| Compound | System | Method | Remark | Mean Cl–Sr bond ICOHP for added Cl coordinated by 1 H and 1 Sr atoms [eV] | Mean Cl–Sr BO from ICOBI for added Cl bound to 1 H and 1 Sr | Mean ICOHP of the Cl–H bonds of added Cl with 1 H and 1 Sr neighbors [eV] | ⟨ICOBI⟩_Cl–H bond order for added Cl with 1 H and 1 Sr neighbours |
|---|---|---|---|---|---|---|---|
| tetragonal SrTiO3(001) (TiO2 termination), clean at the outset, carrying 9.9 adsorbed HCl per nm² | periodic surface cell, 1.21 nm² in area | r2SCAN+rVV10 | a rebuilt layer, which a real surface needn't reach; from a provisional projection | -0.88 | 0.12 | -6.79 | 0.78 |